{"compound": "gas-phase reaction RhCl(CO)2 + HBr → RhBr(CO)2 + HCl", "method": "ωB97X-D3(BJ)", "Rh-Br distance (new bond in the first product) [Å]": 2.37, "Rh-Br Mayer bond order (new bond in the first product)": 0.84, "Hirshfeld charge on the Rh in the first product [e]": 0.24, "H-Cl distance (new bond in the second product) [Å]": 1.28, "H-Cl Mayer bond order (new bond in the second product)": 0.99}
{"compound": "amorphous InGaO_x (In/Ga = 3/1)", "system": "O atom (bonded to 2 In and 2 Ga; to 3 In and 1 Ga without the defect; 2.17 Å from the defect) at an O vacancy (charge +2; the missing O was bonded to 2 In and 2 Ga; nearest metals Ga at 2.3 Å, In at 2.3 Å, Ga at 2.4 Å, In at 2.6 Å and Ga at 3.4 Å)", "method": "HSE06 on r2SCAN geometries", "remark": "such values missed their lab check; a learned potential made the glass; includes a lasting rearrangement of the glass", "quadrupole coupling C_Q of ¹⁷O [MHz]": -2.61}
{"compound": "aluminium nitride (AlN)", "space_group": "No. 186", "system": "arsenic on the nitrogen sublattice at a threading mixed dislocation with b = 1/3⟨11-23⟩, Burgers vector b = 1/3⟨11-23⟩, ξ ∥ [0001], glide plane (1-100), most stable core structure found, defect spacing of 10.0 Å along the dislocation line", "method": "r²SCAN", "remark": "this method missed its lab check in Si; the core shifts or is rebuilt, so it depends on the defects' spacing; may not be converged with the cell's size", "binding energy to the dislocation (positive if they attract, Fermi level 0.9 eV above the valence band) [eV]": 5.81, "binding energy to the dislocation (positive if they attract, Fermi level 3.58 eV above the valence band) [eV]": 5.29}
{"compound": "nitrided SiO2 on Si0.75Ge0.25(110) strained to the Si lattice constant", "system": "O atom (bonded to 2 Si at 1.61 to 1.66 Å with an angle of 145°; 3.4 Å from the defect's centre; 0.5 Å into the amorphous SiO2 from the interface) at a Si dangling bond (backed by two Si and one Ge) (charge 0; spin moment 1 μB; 1.0 Å into the Si0.75Ge0.25 from the interface) in a stack", "method": "HSE06 ΔSCF", "remark": "atoms' shifts narrowly missed their lab check; one small model of the interface; the mean of any spin-split line", "core-level O 1s binding-energy shift (relative to the same atom without the defect) [eV]": 0.01}
{"compound": "amorphous mixed oxide of indium, gallium and zinc in the atomic proportions 3:1:1", "system": "O atom (bonded to 3 In and 1 Zn; 3.87 Å from the defect) at interstitial H (charge +1; as a hydroxyl; nearest metals In at 2.6 Å, In at 2.6 Å, In at 2.6 Å, Ga at 2.7 Å and In at 2.8 Å)", "method": "HSE06 on r2SCAN geometries", "remark": "such values missed their lab check; a learned potential made the glass; includes a lasting rearrangement of the glass", "quadrupole coupling C_Q of ¹⁷O [MHz]": 3.09}
{"compound": "In2O3 in the amorphous phase", "system": "O atom (bonded to 4 In at 2.09 to 2.42 Å), quenched, defect-free, sample ID 7", "method": "r²SCAN", "remark": "such values missed their lab check; a learned potential made the glass", "quadrupole coupling C_Q of ¹⁷O [MHz]": -2.44, "field-gradient asymmetry η": 0.64}
{"compound": "β-Ga2O3", "space_group": "C2/m", "system": "Ca on Ga's site next to Fe on Ga's site, charge +1, spin 3/2, on the Ga site with 6 O at a mean 2.00 Å and the Ga site with 6 O at a mean 2.00 Å, about C1 symmetry, nucleus: Fe with 6 O at 1.74 to 1.96 Å, part of the defect and with the most spin", "method": "HSE", "remark": "transition-metal guests' couplings missed their lab check; the ground state is unsure; the orbital term is left out, and may be large", "isotropic ⁵⁷Fe hyperfine coupling a [MHz]": -14.5, "axial ⁵⁷Fe hyperfine coupling b (A∥ = a + 2b) [MHz]": -0.69}
{"compound": "hydrogenated amorphous silicon (a-Si:H) containing 10% hydrogen (H12Si108 supercell)", "system": "reaction Si-Si + CH3OH → Si-OCH3 + H-Si of one molecule with one Si-Si bond, at one representative 2.36 Å bond, attacked Si coordinated to 4 Si, leaving Si coordinated to 4 Si at 88°, 102° and 111° to that bond", "method": "PBE0-D3(BJ) on r2SCAN+rVV10 geometries", "remark": "barely checked against measurements; a learned potential made the glass; probably about 0.2 eV too low, to judge by coupled cluster on molecules; the highest of 3 saddles", "activation barrier (from the molecule's lowest state beside the bond) [eV]": 3.02}
{"compound": "amorphous InZnO_x (In/Zn = 1/1)", "system": "In atom (bonded to 4 O; 3.90 Å from the defect) at an O vacancy holding two H (charge 0; as two H on metals; the missing O was bonded to 3 In; nearest metals In at 1.9 Å, In at 2.3 Å, In at 2.4 Å, Zn at 3.2 Å and Zn at 3.3 Å)", "method": "r²SCAN", "remark": "such values missed their lab check, which had only other elements; a learned potential made the glass; includes a lasting rearrangement of the glass", "quadrupole coupling C_Q of ¹¹⁵In [MHz]": -307, "field-gradient asymmetry η": 0.76}
{"compound": "hydroxylated (110) face of rutile SnO2 with 4.7 terminal OH and 4.7 bridging OH per nm²", "system": "reaction O-H* + In(acac)3 → O-In(acac)2* + Hacac (first ligand exchange), 1.29 nm² surface cell", "method": "r2SCAN+rVV10", "remark": "sensitive to the slab's thickness", "zero-point correction to the adsorption energy before reaction [eV]": -0.01, "zero-point correction to the reaction energy (from the separated reactants to the separated products) [eV]": 0.01}
{"compound": "antipolar Pbca Hf0.5Zr0.5O2 co-doped with 6.25% Sc on the cation sublattice and 3.12% H on the anion sublattice", "system": "zero stress, one Hf15Zr15Sc2O62H2 special quasirandom structure (SQS)", "method": "r2SCAN+rVV10", "volume per cation site [Å³]": 33.20}
{"compound": "amorphous mixed oxide of indium, gallium and zinc in the atomic proportions 4:1:1", "system": "O atom (bonded to 3 In; to 3 In and 1 Zn without the defect; 2.70 Å from the defect) at interstitial H (charge -1; as H on metal; nearest metals Zn at 1.6 Å, In at 2.4 Å, Ga at 2.9 Å, In at 3.0 Å and In at 3.0 Å)", "method": "r²SCAN", "remark": "such values missed their lab check; a learned potential made the glass; usually not the lowest form at this charge", "quadrupole coupling C_Q of ¹⁷O [MHz]": 3.64, "field-gradient asymmetry η": 0.60}
{"compound": "reconstructed bare m-HfO2 (001), with O swapped for 2 Cl at 5.7 nm⁻²", "system": "recoil ejection of HfCl4 from the surface, Hf at z_top − 2.26 Å (z_top = highest atom), HfCl4 kicked as one unit along the outward normal with its shared ligands, bonded to the surface via 2 Hf-O and 3 Cl-Hf, A = 1.06 nm², T = 0 K, 6.713 eV recoil, single trajectory", "method": "r2SCAN molecular dynamics", "remark": "may be off, as the trajectory didn't conserve energy well", "force pulling the HfCl4 back (at 29.04 fs) [eV/Å]": 4.98, "force pulling the HfCl4 back (at 62.04 fs) [eV/Å]": 3.49, "force pulling the HfCl4 back (at 110.04 fs) [eV/Å]": 2.39, "force pulling the HfCl4 back (at 188.04 fs) [eV/Å]": 1.17, "force pulling the HfCl4 back (at 566.03 fs) [eV/Å]": -1.05, "force pulling the HfCl4 back (at 707.02 fs) [eV/Å]": -0.31}
{"compound": "the reaction Rh(C2H4)2(Cp)* → Rh(C2H4)2* + (Cp)* on Rh(111) precovered with 10.2 O per nm²", "system": "1.57 nm² cell", "method": "r2SCAN+rVV10//rev-vdW-DF2", "remark": "the same calculation in rev-vdW-DF2 missed its lab check on clean surfaces' barriers; includes a transfer of charge that depends on the cell, and is probably overstated; the barrier may be too high, as the path starts above the reactants' lowest state; DFT didn't follow the whole path; the slab's lower magnetic state isn't used", "activation barrier from the adsorbed reactant [eV]": 1.38}
{"compound": "amorphous Ga-Zn oxide (Ga:Zn = 1:1)", "system": "O atom (bonded to 2 Ga and 1 Zn; 2.99 Å from the defect) at interstitial H (charge +1; as a hydroxyl; nearest metals Zn at 2.4 Å, Zn at 2.4 Å, Zn at 2.4 Å, Zn at 2.7 Å and Ga at 2.7 Å)", "method": "r²SCAN", "remark": "not checked against measurements; a learned potential made the glass; without the cell's charged background, about 0.2 eV higher per unit of positive charge; with the core hole its sign may differ", "initial-state O 1s binding-energy shift (relative to its element's mean in the defect-free film) [eV]": 0.15, "initial-state O 1s binding-energy shift (relative to the same atom without the defect) [eV]": 0.01}
{"compound": "reaction Ru(acac)3* + O* → Ru(acac)2* + CH3C(O)2CHC(CH3)O* on Ru(10-15) precovered with 5.9 O per nm²", "system": "1.69 nm² cell, acac: acetylacetonate", "method": "rev-vdW-DF2", "remark": "the layer rearranges into a higher form than its reference, and a lower one may exist; the search may have missed a lower arrangement of the layer; the barrier may be too low, as DFT didn't follow the whole path; DFT didn't follow the whole path", "Ru-O distance in the transition state (breaking bond) [Å]": 2.67, "C-O distance in the transition state (forming bond) [Å]": 1.47, "magnitude of the transition state's imaginary frequency (rigid slab) [cm-1]": 116, "net Bader charge on the adsorbate in the transition state [e]": -1.48, "zero-point correction to the forward barrier [eV]": -0.03}